DFT results

Within r²SCAN+rVV10 with HSE06 band edges, W (110) bonded to ilmenite-structured MgTiO₃ (0001) is found to have an electron barrier of 0.496 eV. Within r²SCAN+rVV10 with HSE06 band edges, a CoSi (100) contact on Bi₁₂SiO₂₀ (100) (remark: this method failed a lab check: a barrier's change between two metals on one substrate) is found to have an electron barrier of 0.899 eV and a hole barrier of 2.47 eV. Cmcm SrSn(010) on Fm-3m MgO(100) was studied in r²SCAN+rVV10 with HSE06 band edges (remark: this method failed a lab check: a barrier's change between two metals on one substrate), where its electron barrier equals 1.84 eV and its hole barrier equals 4.86 eV. Within r²SCAN+rVV10 with HSE06 band edges, a Mo₂N (101) contact on ferroelectric orthorhombic ZrO₂ (210) (remark: this method failed a lab check: a barrier's change between two metals on one substrate) is found to have an electron barrier of 1.27 eV and a hole barrier of 4.23 eV.